Simulation summary

When Si₅B₂₄ [P1] is calculated with r2SCAN+rVV10, the formation energy is 0.1 eV per atom.
We ran r²SCAN on CrCoIrPdPtZn₃ [P4/nmm] and found that its formation energy is -0.3 eV per atom.
As measured, MgSiO3 (enstatite, Pbca) has a band gap of 8.8 eV (300 K, normal-incidence specular reflectance). We ran HSE on MgSiO3 [P-1] and found that its calculated band gap is 6.6 eV.
When SrCuS₂O₆ [P2₁] is calculated with r²SCAN, the largest atomic moment is 0.49 μB, the magnetisation is 0.00 T and the lead of parallel spins over the best other order is -5 meV per magnetic atom.
When K₂C₂N₈·2H₂O [P2₁/c] is calculated with r2SCAN+rVV10, the magnetic moment is 0.0 μB per atom.
Experimentally, SrY2S4 (orthorhombic, Pnma) has a band gap of 3.1 eV. We ran HSE on SrY₂S₄ [C2/m] and found that its calculated least direct gap is 3.30 eV and its calculated band gap with spin-orbit coupling is 3.14 eV.
We ran r²SCAN on La₅Ni₂(100) [C2/c] (no spin) and found that its surface energy is 0.8 J/m².
When Ca₂Os₂O₇ [Imm2] is calculated with r²SCAN, the density is 7.03 g/cm³, the energy above competing phases is -34 meV/atom and the cohesive energy is 5.68 eV/atom.
We ran r²SCAN on Ga₂HfO₅ [P2/m] and found that its calculated band gap is 3.8 eV.
We ran vdW-DF-cx on SiTe₂ [P3̄m1] and found that its formation energy is 0.0 eV per atom.
We ran r2SCAN+rVV10 on Bi2IrO7 [Imma] and found that its magnetic moment is 0.0 μB per atom.
We ran r2SCAN+DMFT at 550 K with U = 6.1 eV, J = 0.75 eV and a fixed double counting on Y₂Fe₂GaGe₂Si [Amm2] (u: 6.1, j: 0.75, double counting: fixed, bands: r2scan, kelvin: 550) and found that its magnetic ions' share of the states at the poorer edge of the gap by DMFT, taken as 0 if there is no gap or a wide band sets it is 0.00 %.
When HgSnGeAs₂(103) [Imma] is calculated with r2SCAN+rVV10, the work function is 4.6 eV.
When TaRh3Si [Cmmm] is calculated with r²SCAN, the formation energy is -0.6 eV per atom.
We ran OFR2 on Mn2TiSi [P4/mmm] and found that its formation energy is -0.5 eV per atom.
We ran r²SCAN on Ba2Au(PO4)2 [C2/m] and found that its largest atomic moment is 0.48 μB, its magnetisation is 0.00 T and its lead of parallel spins over the best other order is -44 meV per magnetic atom.